Simulation summary

MS-PBEl run on B2 AlPd (Pm3̄m, cubic), ε_biax = +1.6% in the (001) plane, all other strains zero finished: average DOS within approximately ±0.2 eV of the Fermi level = 0.317 states/eV per atom, mean Fermi velocity ⟨vF⟩ = 10.56 10⁵ m/s, E(ε) − E(0) = 7.436 meV per atom, direction-averaged in-plane stress σip (positive for tension) = 5.151 GPa
PET-OMat-S (machine-learned potential) run on GeS₂Se₂Sn, atomically thin sheet (remark: without LO-TO splitting) finished: maximum zone-center phonon frequency (no LO-TO splitting) = 336 cm^-1
PET-MAD-S 1.6 (machine-learned potential) run on Cd₂S₃SeSn₂ (I4/mmm, tetragonal) (remark: without LO-TO splitting) finished: maximum zone-center phonon frequency (no LO-TO splitting) = 222 cm^-1
rMS-RPBEl run on AlFe₄U (F4̄3m, cubic) (remark: doubtful) finished: formation energy per atom = 0.01 eV atom⁻¹
EAM (force field) run on Mo₇Ni (P4/mmm, tetragonal) finished: VRH shear modulus G = 110.9 GPa, Young's modulus (Voigt–Reuss–Hill average) = 286.2 GPa, elastic tensor component C11 = 375.4 GPa, elastic tensor component C12 = 160.3 GPa, elastic tensor component C13 = 149.0 GPa, elastic tensor component C33 = 374.9 GPa
MS2 run on AsGa (P6₃/mmc, hexagonal) finished: average DOS within approximately ±0.2 eV of the Fermi level = 0.419 states/eV per atom, mean Fermi velocity ⟨vF⟩ = 8.382 10⁵ m/s
optB88-vdW run on NbO2 (P63/mmc) (remark: doubtful: it includes the strain energy of another functional's geometry) finished: formation energy per atom = -2.52 eV atom⁻¹; vs experiment: NbO2 (I): formation enthalpy = -794.96 kJ/mol (single crystal, 298.15 K, oxygen bomb calorimetry)
HSE06 run on Co₂Y₃Zn (P4/mmm, tetragonal) (remark: doubtful) finished: bulk modulus K = 64 GPa